Calculated properties

PBEsol on HSE06 geometries predicts that molybdenum incorporated on the silicon sublattice (Mo_Si) in 4H-SiC (4H polytype, charge 0, spin 1, on the quasi-cubic site of Si, about C3v symmetry, nucleus: Mo with 4 C at 2.02 to 2.07 Å, part of the defect and with the most spin) (remark: not checked against measurements) has a ⁹⁵Mo quadrupolar coupling constant CQ of -1.08 MHz.